Calculated properties

Crystal & Case & Theory & Remark & Result \\
\hline
amorphous multicomponent oxide with In, Ga and Zn cations in a mole ratio of 2:3:1 & In atom (bonded to 5 O; 2.94 Å from the defect) at interstitial H (charge +1; as a hydroxyl; nearest metals Ga at 2.4 Å, In at 2.6 Å, In at 2.9 Å, Zn at 3.0 Å and Ga at 3.1 Å) & DFT (r2SCAN) & such values missed their lab check, which had only other elements; a learned potential made the glass; includes a lasting rearrangement of the glass & indium-115 quadrupolar coupling C_Q 235 MHz; quadrupolar asymmetry parameter η$_Q$ 0.88 \\
low-density a-InGaZnO$_4$ model with ρ = 5.53 g·cm⁻³ & In atom (bonded to 5 O and 1 H; to 5 O without the defect; 2.30 Å from the defect) at interstitial H (charge -1; as H on metal; nearest metals In at 1.8 Å, In at 2.3 Å, Ga at 3.2 Å, Zn at 3.5 Å and Ga at 3.5 Å) & LAK on r2SCAN geometries & such values missed their lab check, which had only other elements; a learned potential made the glass; usually not the lowest form at this charge & indium-115 quadrupolar coupling C_Q 254 MHz \\